Calculated properties

Task: estimate the scalar-relativistic CCSD(T) result for an isolated Ag⁰–Pb⁰ atom pair (lowest electronic state obtained, classical binary collision, repulsive part of the potential only, energy in the centre-of-mass frame) (remark: not checked against measurements).
Answer: transport cross section at 100 eV 5.82 Å² and transport cross section at 300 eV 3.85 Å²

Task: estimate the scalar-relativistic MP2 result for an isolated Ge⁰–Rh⁰ atom pair (lowest electronic state obtained, classical binary collision, repulsive part of the potential only, energy in the centre-of-mass frame) (remark: not checked against measurements; far from CCSD(T), as second order isn't enough).
Answer: transport cross section at 100 eV 4.27 Å²

Q: What does scalar-relativistic Hartree-Fock give for an isolated Al⁰–Sn⁰ atom pair (lowest electronic state obtained, classical binary collision, repulsive part of the potential only, energy in the centre-of-mass frame) (remark: not checked against measurements; the basis may hold a barely bound electron too tightly)?
A: The transport cross section at 3000 eV is 0.559 Å².

Q: What does scalar-relativistic PBE0 give for an isolated Sr⁰–Mo⁰ atom pair (lowest electronic state obtained, classical binary collision, repulsive part of the potential only, energy in the centre-of-mass frame) (remark: not checked against measurements)?
A: The transport cross section at 100 eV is 4.79 Å², the transport cross section at 300 eV is 3.07 Å², the transport cross section at 1000 eV is 1.67 Å² and the transport cross section at 3000 eV is 0.865 Å².